{"formula": "bare Ru(0001)", "case": "HfI4 adsorbed on a full inhibitor layer of butanal (bound by butanal → C4H7O* + ½ H2; 3.8 per nm²), less one molecule per cell,, 1.57 nm² cell", "xc": "rev-vdW-DF2//r2SCAN+rVV10", "remark": "not checked against measurements", "energy of molecular adsorption, with negative values meaning bound [eV]": -2.17}
{"formula": "amorphous InGaZnO4 (cooled at 270 K/ps)", "case": "Zn atom (bonded to 3 O; to 4 O without the defect; 2.00 Å from the defect) at an O vacancy (charge 0; the missing O was bonded to 2 In, 1 Ga and 1 Zn; nearest metals Ga at 1.6 Å, In at 1.9 Å, Zn at 2.0 Å, In at 2.3 Å and In at 3.6 Å)", "xc": "r²SCAN", "remark": "such values missed their lab check; a learned potential made the glass", "⁶⁷Zn NQCC (C_Q) [MHz]": 37.9, "EFG tensor asymmetry": 0.24}
{"formula": "Ga-substituted Si3Ge (P-4m2, 1.04% of Si atoms replaced, dopant density 3.8×10²⁰ cm⁻³)", "case": "ordered alloy, periodic array of neutral dopants, site beside 2 Si and 2 Ge, at the undoped r2SCAN lattice, site symmetry mm2, no spin-orbit coupling", "xc": "LAK on r2SCAN geometries", "remark": "not checked against measurements; another form is close in energy, and other methods may prefer it", "energy of the conduction valley at 0.33 of the way from Γ to Z relative to the band edge (undoped host) [eV]": 0.156, "change on doping in the energy of the conduction valley at 0.33 of the way from Γ to Z relative to the band edge [eV]": 0.001}
{"formula": "monoclinic (P21/c) HfO2 with Y on 12.5% and Ge on 6.25% of cation sites and compensating vacancies on 3.12% of O sites", "case": "fully relaxed, single Hf26Y4Ge2O62 SQS", "xc": "r2SCAN+rVV10", "effective coordination number of O": 3.2, "mean O bond length [Å]": 2.107}
{"formula": "Pbcn ZrO2 (110) slab in vacuum (4 cation layers)", "case": "clean slab, indexed to a 5.0 × 5.6 × 5.2 Å bulk cell", "xc": "r2SCAN+rVV10", "remark": "not checked against measurements; the Pbcn crystal isn't quite a minimum; it may have no barrier to the lower form; only metastable", "surface energy (mean of both faces) [J/m²]": 1.66, "ΔE vs. bulk monoclinic (P21/c) [meV per cation]": 648.0, "relative energy (vs. this slab's lowest-energy structure found) [meV per cation]": 21, "size of the vacuum-level shift from one face to the other [eV]": 0.00}
{"formula": "hexagonal TaN", "sg": "P-6m2", "case": "structure type WC, uniaxial strain ⊥ (11-20), laterally clamped", "xc": "RPBE", "tensile Cauchy stress σ at a strain of 18% [GPa]": 59.0, "tensile Cauchy stress σ at a strain of 21% [GPa]": 61.7, "tensile Cauchy stress σ at a strain of 24% [GPa]": 62.9, "tensile Cauchy stress σ at a strain of 27% [GPa]": 62.9, "tensile Cauchy stress σ at a strain of 30% [GPa]": 62.0, "tensile Cauchy stress σ at a strain of 33% [GPa]": 60.2}
{"formula": "the gas-phase dissociative electron attachment e⁻ + TiH2F2 → TiH2F + F⁻", "xc": "r2SCAN-D4//ωB97X-D3(BJ)", "remark": "not checked against measurements", "thermochemical reaction threshold ΔE(0 K) [eV]": 3.07}
{"formula": "wurtzite Zn0.67Mg0.33O with uncompensated vacancies on 4.17% of the O sites", "case": "stress-free, one quasi-random Zn32Mg16O46 cell", "xc": "LDA", "remark": "not checked against measurements", "a-axis lattice constant [Å]": 3.186, "c-axis length [Å]": 5.063}
{"formula": "otherwise clean Si(001)-2×1 with one C atom replacing the atom at the nearest equivalent top site not bonded to the site", "case": "reaction BH2* → BH* + H* (decomposition of an adsorbed fragment; the group's H moves to a surface Si atom that is three or more bonds from its site, and its B atom bonds to a surface Si atom that is bonded to its site) at the two atoms of one dimer (Si-BH2 and Si-H), lateral cell area of 2.36 nm²", "xc": "r2SCAN+rVV10", "remark": "the reference surface relaxed to a lower form; the surface rearranged as it relaxed", "TS distance between the H and Si atoms that become bonded [Å]": 1.65, "TS distance between the B and Si atoms that become bonded [Å]": 2.00, "TS bond length of the B–H bond that is cleaved [Å]": 1.91, "lower bound on the magnitude of the imaginary frequency at the transition state [cm⁻¹]": 689}
{"formula": "amorphous mixed oxide of indium, gallium and zinc in the atomic proportions 1:1:4", "case": "O atom (bonded to 2 In and 1 Zn; 3.76 Å from the defect) at interstitial H (charge -1; as a hydroxyl; nearest metals Zn at 2.2 Å, Zn at 2.3 Å, In at 2.5 Å, Zn at 2.7 Å and Zn at 2.9 Å)", "xc": "r²SCAN", "remark": "not checked against measurements; a learned potential made the glass; metals trap two of the electrons, and in HSE06 such forms are almost never as stable as charge +1; includes a lasting rearrangement of the glass; without the cell's charged background, about 0.2 eV higher per unit of positive charge; with the core hole its sign may differ", "initial-state O 1s core-level binding energy shift relative to the O average in the defect-free film [eV]": -0.34, "initial-state O 1s core-level binding energy shift relative to the same atom in the defect-free structure [eV]": -0.18}
{"formula": "NH2-terminated α-cristobalite SiO2(101) (4.9 NH2/nm²)", "case": "reaction BuSH → SBu* + H* (by S-H scission, opening one of the surface's Si-O bonds; BuSH = butanethiol), slab cell with a surface area of 1.63 nm²", "xc": "r2SCAN+rVV10", "remark": "not checked against measurements; the slab has a lower form; the surface is metastable, as it has a lower form", "energy change of reaction from isolated reactants to adsorbed products [eV]": 1.14}
{"formula": "amorphous mixed oxide of indium, gallium and zinc in the atomic proportions 1:3:2", "case": "Ga atom (bonded to 4 O; 2.51 Å from the defect) at interstitial H (charge -1; as a hydroxyl; nearest metals Ga at 2.5 Å, Zn at 2.5 Å, Ga at 2.6 Å, In at 3.0 Å and Zn at 3.4 Å)", "xc": "HSE06 on r2SCAN geometries", "remark": "such values missed their lab check; a learned potential made the glass; metals trap two of the electrons, and in HSE06 such forms are almost never as stable as charge +1", "gallium-71 quadrupolar coupling C_Q [MHz]": 26.0}
{"formula": "hydroxylated m-HfO2(-111) (2.3 terminal OH nm⁻², 2.3 bridging OH nm⁻²)", "case": "reaction O-H* + Hf(NEt2)4 → O-Hf(NEt2)3* + HNEt2 (first ligand exchange), lateral cell area of 1.31 nm²", "xc": "r2SCAN+rVV10", "zero-point correction to E_ads before reaction [eV]": -0.01, "ZPE contribution to the overall reaction energy, with reactants and products both at infinite separation [eV]": 0.04}
{"formula": "F on O's site in a stack of amorphous HfO2 between Ru(0001) electrodes", "case": "9.1 Å from the electrode's outer plane at interface 1, in the amorphous HfO2, at a site bonded to 3 Hf, 10.5×10¹³ per cm²", "xc": "LAK", "remark": "one site in one model; includes a wider rearrangement of the stack; not checked against measurements", "defect formation energy, EF set by the metal electrode, μ from the total energies of the F2 and O2 molecules [eV]": -1.34}
{"formula": "tetragonal ordered Ge0.25Si0.75", "sg": "P-4m2", "case": "tantalum-for-silicon substitution, chemically ordered alloy, 2g lattice site, coordination shell of 2 Si and 2 Ge with mean radius 2.38 Å", "xc": "r2SCAN with HSE06 band edges", "remark": "spin-orbit coupling matters here, and is left out; less sure for a partly filled d or f shell; this method missed its lab check", "donor level (+1/0) above Ev [eV]": 0.36, "donor level (+1/0) below Ec [eV]": 0.57, "acceptor level (0/-1) above Ev [eV]": 0.70, "acceptor level (0/-1) below Ec [eV]": 0.22}
{"formula": "FSG (SiOF) with 7 at.% F (modeled as Si36F8O68)", "case": "reaction Si-O + HF → Si-F + H-O of one molecule with one Si-O bond, average of 3 typical bonds", "xc": "PBE0-D3(BJ) on r2SCAN+rVV10 geometries", "remark": "barely checked against measurements; the glass is a bond-switching model; probably about 0.2 eV too low, to judge by coupled cluster on molecules", "barrier height ΔE‡ relative to the infinitely separated molecule and glass [eV]": 1.13, "activation energy relative to the molecule's lowest-energy state next to the bond [eV]": 1.28}